Relaxed structures from a DFT study of B on Al's site in GaAl7N8 (Cm)

They can include metastable forms and reference structures, such as a clean host or a free molecule. Learned potentials proposed many of the starting structures, and made any amorphous part.

A periodic cell (Al27BGa4N32, charge +1, net moment 1 μB), relaxed in HSE06 with forces of up to 0.12 eV/Å left:
64
Lattice="-5.0094 -6.2314 -5.3961 5.0094 -6.2314 5.3961 -5.0098 -6.2314 5.3975" pbc="T T T"
Al -5.033 -7.856 -2.735
N -4.39 -9.364 -1.825
Al -2.486 -9.337 -1.807
Al -2.441 -6.241 -1.802
Al -2.529 -3.148 -1.846
N -4.327 -6.471 -1.664
Al -5.022 -12.452 0.006
N -1.967 -12.452 0
N -6.948 -12.424 0.023
N -6.984 -9.347 0.014
Ga -5.019 -9.346 0.017
N -1.904 -9.322 -0.005
Al -0.012 -9.297 0.002
N -1.928 -6.222 0
N -1.934 -3.11 -0.043
Ga -0.035 -12.43 0.065
N -4.364 -10.932 0.926
Al -2.472 -10.882 0.881
Al -2.504 -7.772 0.905
N 0.617 -7.787 0.906
Al -2.492 -4.66 0.896
N 0.607 -4.622 0.916
N 0.611 -1.579 0.91
Al -7.549 -10.884 0.957
N -4.401 -7.756 0.951
N 0.508 -10.804 1.138
B -0.18 -10.476 2.454
N -6.876 -14.019 2.693
Al -4.974 -14.017 2.675
N -1.906 -14.017 2.679
N -6.892 -10.919 2.709
Al -4.995 -10.894 2.69
N -1.654 -10.824 2.659
Al -5.018 -7.779 2.733
N -1.91 -7.757 2.704
Al -0.021 -7.763 2.665
N -1.907 -4.656 2.698
Al -0.007 -4.683 2.696
N 0.511 -9.501 3.394
N -4.318 -12.437 3.523
N -4.414 -15.573 3.616
Al -2.512 -15.572 3.598
Al -2.403 -12.43 3.569
N -4.387 -9.348 3.586
Al -2.487 -9.313 3.591
N -4.411 -6.201 3.612
Al -2.508 -6.201 3.61
N 0.582 -6.249 3.6
Al 2.491 -6.229 3.59
Ga -0.032 -9.387 5.344
Ga -4.984 -12.435 5.367
N -1.903 -12.438 5.389
Al -5.016 -9.34 5.376
N -1.965 -9.335 5.386
Al -0.019 -12.457 5.47
Al -2.5 -14 6.296
Al -2.51 -10.89 6.304
N 0.618 -10.924 6.318
Al -2.497 -7.772 6.303
N 0.599 -7.787 6.26
Al 2.492 -7.795 6.272
N -1.924 -14.026 8.103
N -1.908 -10.904 8.098
Al -0.007 -10.89 8.107

A periodic cell (Al27BGa4N32, charge +1, net moment 1 μB), relaxed in DD-RSH-CAM:
64
Lattice="-5.0094 -6.2314 -5.3961 5.0094 -6.2314 5.3961 -5.0098 -6.2314 5.3975" pbc="T T T"
Al -5.028 -7.865 -2.731
N -4.387 -9.369 -1.827
Al -2.485 -9.338 -1.811
Al -2.435 -6.246 -1.8
Al -2.53 -3.15 -1.845
N -4.322 -6.48 -1.66
Al -5.018 -12.453 0.007
N -1.967 -12.453 0
N -6.948 -12.422 0.026
N -6.987 -9.348 0.016
Ga -5.019 -9.346 0.013
N -1.909 -9.318 -0.006
Al -0.015 -9.289 -0.002
N -1.924 -6.22 -0.001
N -1.935 -3.113 -0.04
Ga -0.034 -12.431 0.064
N -4.368 -10.931 0.928
Al -2.477 -10.882 0.874
Al -2.511 -7.765 0.904
N 0.614 -7.786 0.906
Al -2.498 -4.665 0.898
N 0.605 -4.621 0.918
N 0.608 -1.579 0.915
Al -7.553 -10.883 0.96
N -4.406 -7.759 0.956
N 0.501 -10.796 1.133
B -0.185 -10.462 2.446
N -6.87 -14.02 2.691
Al -4.968 -14.016 2.676
N -1.9 -14.018 2.678
N -6.894 -10.921 2.71
Al -4.996 -10.898 2.691
N -1.659 -10.816 2.652
Al -5.015 -7.778 2.737
N -1.91 -7.756 2.701
Al -0.023 -7.758 2.663
N -1.904 -4.655 2.698
Al -0.004 -4.683 2.697
N 0.508 -9.495 3.389
N -4.314 -12.436 3.521
N -4.412 -15.574 3.614
Al -2.511 -15.572 3.599
Al -2.399 -12.432 3.57
N -4.389 -9.351 3.586
Al -2.487 -9.307 3.594
N -4.407 -6.201 3.612
Al -2.506 -6.201 3.61
N 0.584 -6.249 3.599
Al 2.493 -6.229 3.59
Ga -0.032 -9.387 5.342
Ga -4.98 -12.434 5.367
N -1.899 -12.44 5.392
Al -5.013 -9.34 5.378
N -1.965 -9.335 5.389
Al -0.014 -12.463 5.475
Al -2.506 -14.003 6.297
Al -2.514 -10.888 6.303
N 0.613 -10.927 6.317
Al -2.5 -7.773 6.304
N 0.598 -7.787 6.261
Al 2.49 -7.794 6.273
N -1.923 -14.028 8.102
N -1.905 -10.906 8.095
Al -0.004 -10.893 8.108
